Crystal, Case, Method, d_min(N) at the lowest-energy domain-wall site [Å], "net atomic charge of N from Bader analysis, most stable site at the DW [e]", Shortest N bond length in the preferred domain [Å], Bader partial charge of the nitrogen atom in its preferred domain [e]
N-doped 180° (010) domain wall (N on the O site) in the polar orthorhombic Pca2_1 phase of Hf0.5Zr0.5O2, "with the tetragonal pattern kept and the polar layers in register, cations ordered in planes that alternate along c, at -2% biaxial strain across the polar axis, charge -1, defect at (0.25, 0.75, 0.25) of the non-polar parent's cell, 3-fold O site, one defect per 53 Å² of wall", r2SCAN+rVV10, 2.05, -1.74, 1.97, -1.66